A neutral In vacancy (next to 12 Cu and 4 In) in AgCu8In3 (P3m1) (36-atom cell, from the pure elements) was studied in r²SCAN, where its formation enthalpy equals 1.1 eV.
A slab model of the (110) surface of Cr$_{2}$Mg$_{2}$O$_{7}$ (about 15 Å thick (on the ordered crystal's own axes), with S for the outermost O) was studied in PBEsol, where its E$_{vac}$ − E$_{VBM}$ equals 5.6 eV.
BiGe$_{3}$Sc$_{8}$Te$_{4}$ (R$\bar{3}$m, rhombohedral) was studied in r²SCAN, where its density of states N(E) averaged over approximately E$_{F}$ ± 0.4 eV equals 0.253 states/eV per atom.
Within LDA, the (100) surface of RbKMgH4 (I4mm) (8.1 Å film) (remark: doubtful: it includes the strain energy of another functional's geometry) is found to have a specific surface energy of 0.5 J/m^2.
BeS (beryllium sulfide) (P$\bar{3}$m1, trigonal) was studied in rev-vdW-DF2, where its atomic volume equals 16 Å^3/atom.
A neutral O vacancy (2-fold site) in ScAgCr2O8 (I-4m2) (36-atom cell) was studied in PBEsol, where its M$_{tot}$ per cell equals 2 μ_B and its largest single-site spin moment (m$_{max}$) equals 0.887 μ_B.
The (110) surface of vacancy-ordered double perovskite Rb2PdBr6 (Fm-3m) (14.6 Å film) was studied in r2SCAN+D3(BJ)-ATM, where its E$_{vac}$ − E$_{VBM}$ equals 6.7 eV.
Hf$_{2}$SeTe$_{3}$ (P$\bar{3}$m1, trigonal) was studied in r2SCAN+D3(BJ), where its arithmetic mean of the Voigt and Reuss shear moduli equals 19.84 GPa, its Young's modulus (Voigt–Reuss–Hill average) equals 47.83 GPa, its elastic stiffness constant C$_{11}$ equals 85.64 GPa, its elastic stiffness constant C$_{12}$ equals 15.06 GPa, its elastic stiffness constant C$_{13}$ equals 9.16 GPa and its elastic stiffness constant C$_{33}$ equals 32.56 GPa.
Ag$_{2}$BeS$_{4}$Sn (I$\bar{4}$, tetragonal) was studied in MS0, where its theoretical smallest direct gap equals 1.416 eV.
The (11$\bar{2}$0) surface of AlC$_{2}$GeNb$_{4}$ (P$\bar{6}$m2, hexagonal) (7.9 Å film) was studied in HSE06 (remark: doubtful: it includes the strain energy of another functional's geometry), where its specific surface energy equals 2.6 J/m^2.
Within HSE12s, the (001) surface of AgScSe$_{2}$ (P2$_{1}$2$_{1}$2$_{1}$, orthorhombic) (6.5 Å film) is found to have a conduction band minimum below the vacuum level of 3.9 eV.
Sn substituting for Al in RuNiGaAl (Pmmm) (25% Sn) was studied in N12, where its density of states N(E) averaged over approximately E$_{F}$ ± 0.4 eV equals 0.398 states/eV per atom.